Computed values

- K₃YBi₂Se₆ (space group No. 12): r²SCAN shifted to the HSE06 gap with spin–orbit coupling refractive index at 589 nm (perpendicular to the ab plane) 3.09, refractive index at 589 nm (along a) 3.95, refractive index at 589 nm (along b) 3.95